First-principles data

According to r2SCAN+rVV10, C₄H₁₄Cl₂NO₈Sm in P2₁ has an electron mass (along b) of 1.9 m_e, an electron mass (at 11° from [101]) of 1.9 m_e and an electron mass (at 13° from [10−1]) of 5.0 m_e. According to r2SCAN, CuPdPtSe₄ in Imma has a reflectance (450 nm) of 48 %, a reflectance (550 nm) of 52 %, a reflectance (633 nm) of 48 % and a reflectance (650 nm) of 48 %. According to HSE06 + spin-orbit coupling, rhodium diantimonide (RhSb₂) in P2₁/c has an electron mass in the lightest direction of 0.21 m_e, an electron mass in the heaviest direction of 1.1 m_e, an electron density of states mass of 0.57 m_e, an effective density of conduction states at 300 K of 1.1e+19 per cm³, a hole mass of 0.32 m_e and a hole mass in the lightest direction of 0.20 m_e. According to HSE06, orthorhombic perovskite calcium hafnium sulfide has a computed least direct gap of 2.34 eV, a computed band gap with spin-orbit coupling of 2.28 eV and a computed least direct gap with spin-orbit coupling of 2.28 eV.